Calculated properties

* intermetallic Hf$_{2}$RuAu$_{6}$ (C2/m, No. 12), (001) surface, film thickness 6.2 Å: GGA-PBEsol theoretical E$_{gap}$ 0.00 eV
* intermetallic Hf$_{8}$Sn (I4/mmm, No. 139), (100) surface, film thickness 4.7 Å: HSE theoretical E$_{gap}$ 0.00 eV
* intermetallic NiAg$_{5}$Au$_{2}$In$_{16}$ (I222, No. 23): GGA-PBEsol theoretical E$_{gap}$ 0.00 eV
* intermetallic Hf$_{2}$MnFe$_{3}$ (R-3m, No. 166): HSE theoretical E$_{gap}$ 0.00 eV
* K$_{2}$NaNbSe$_{4}$ (potassium sodium niobium selenide) (I-42m, No. 121), (100) surface, film thickness 4.0 Å: r²SCAN theoretical E$_{gap}$ 2.30 eV
* intermetallic Ir$_{4}$Al (I4/m, No. 87): HSE theoretical E$_{gap}$ 0.00 eV
* Ta$_{3}$TiC$_{4}$ (tantalum titanium carbide) (R-3m, No. 166), (11-20) surface, film thickness 7.8 Å: optPBE-vdW theoretical E$_{gap}$ 0.00 eV
* Ag6Al (R-3), (11-20) surface, 7.6 Å film: DFT-LDA theoretical E$_{gap}$ 0.00 eV
* Ga$_{2}$ZnS$_{2}$Se$_{2}$ (P1, No. 1): HSE theoretical E$_{gap}$ 2.88 eV
* intermetallic Pd$_{6}$Ga$_{8}$Al (R-3, No. 148), (10-11) surface, film thickness 11.7 Å: HSE theoretical E$_{gap}$ 0.00 eV
* intermetallic Au$_{5}$Cu (Amm2, No. 38), (010) surface, film thickness 7.1 Å: r²SCAN theoretical E$_{gap}$ 0.00 eV
* LaCuCoP$_{2}$ (lanthanum copper cobalt phosphide) (I-4m2, No. 119), (100) surface, film thickness 5.9 Å: HSE theoretical E$_{gap}$ 0.00 eV
* monoclinic NbAlO$_{4}$, (110) surface, film thickness 3.6 Å: HSE theoretical E$_{gap}$ 5.46 eV
* intermetallic CoNi$_{3}$ (C2/m, No. 12): GGA-PBEsol theoretical E$_{gap}$ 0.00 eV
* intermetallic LiSrBi (P4/nmm, No. 129), (100) surface, film thickness 7.2 Å: MVS theoretical E$_{gap}$ 1.52 eV
* intermetallic WPt$_{12}$ (Im-3, No. 204), (001) surface, film thickness 3.7 Å: r2SCAN+D3(BJ) theoretical E$_{gap}$ 0.00 eV
* RbMg$_{2}$Hg$_{2}$As$_{3}$ (rubidium magnesium mercury arsenide) (Pmmm, No. 47): SG4 theoretical E$_{gap}$ 0.00 eV
* GeCr$_{2}$VS$_{6}$ (R3, No. 146): HSE theoretical E$_{gap}$ 0.00 eV
* GaTi$_{4}$C$_{2}$Se (P-6m2, No. 187): HSE theoretical E$_{gap}$ 0.00 eV
* Pt4Cu3Sn (I4/mmm), (100) surface, 8.0 Å film: HSE theoretical E$_{gap}$ 0.00 eV
* intermetallic HfRhNiSn (F-43m, No. 216), (110) surface, film thickness 9.0 Å: r2SCAN+rVV10 theoretical E$_{gap}$ 0.00 eV
* Sn$_{8}$Co$_{4}$Rh$_{4}$Sr$_{3}$Ba (I4mm, No. 107): HISS theoretical E$_{gap}$ 0.00 eV
* CaFAt (P4/nmm), sheet, 2 layers: HSE06+D3 theoretical E$_{gap}$ 4.03 eV
* Mg$_{2}$HgZnSe$_{4}$ (magnesium mercury zinc selenide) (I-42m, No. 121), (100) surface, film thickness 14.8 Å: HSE theoretical E$_{gap}$ 2.17 eV
* Ga3AlN2P2 (P1): r²SCAN theoretical E$_{gap}$ 0.17 eV
* intermetallic Mg$_{3}$Au$_{4}$Zn (P4/mmm, No. 123): r²SCAN theoretical E$_{gap}$ 0.00 eV
* intermetallic TiW$_{5}$PtAl (Pmm2, No. 25): WC theoretical E$_{gap}$ 0.00 eV
* Hf$_{4}$S$_{5}$SeTe$_{2}$ (Pm, No. 6), 2D sheet, 1L: HSE06+D3 theoretical E$_{gap}$ 0.59 eV
* FeIrB (iron iridium boride) (Fdd2, No. 43), (100) surface, film thickness 8.4 Å: HSE theoretical E$_{gap}$ 0.00 eV
* Ta$_{2}$Co$_{2}$AlSb (tantalum cobalt aluminum antimonide) (I-42d, No. 122), (110) surface, film thickness 6.1 Å: GGA-PBEsol theoretical E$_{gap}$ 0.00 eV
* Y$_{3}$As$_{2}$PO$_{12}$ (C222, No. 21): DD-RSH-CAM theoretical E$_{gap}$ 8.88 eV
* intermetallic Ca$_{2}$Mg$_{3}$Y (P4/mmm, No. 123), (110) surface, film thickness 5.4 Å: r²SCAN theoretical E$_{gap}$ 0.00 eV